Q: What does r2SCAN-D4//PBE0-D3(BJ) give for the gas-phase reaction Ru(MeCp)(dmpd) + NH3 → Ru(MeCp)(NH2) + Hdmpd (dmpd: 2,4-dimethylpentadienyl) (remark: not checked against measurements)?
A: The reaction enthalpy at 298 K is 210.6 kJ/mol.